DFT results

compound; symmetry; system; theory; thermoelectric power for 10²¹ electrons/cm³ at 600 K assuming a relaxation time inversely proportional to the density of states [μV/K]; Seebeck coefficient at 600 K and a hole concentration of 10²¹ cm⁻³ with a scattering rate proportional to the density of states [μV/K]
TiNbMoSb2Te5; Cm; temperature: 600, bands: hse06, doping: 21; Boltzmann transport with scattering in proportion to the density of states (r2SCAN's bands fitted to HSE06's, with spin-orbit coupling); -54; 42
As2S3; P31; temperature: 600, bands: hse06, doping: 21; Boltzmann transport with scattering in proportion to the density of states (r2SCAN's bands fitted to HSE06's, with spin-orbit coupling); -23; -7
Ca2ReAgH6; Fm-3m; temperature: 600, bands: hse06, doping: 21; Boltzmann transport with scattering in proportion to the density of states (r2SCAN's bands fitted to HSE06's, with spin-orbit coupling); -56; 170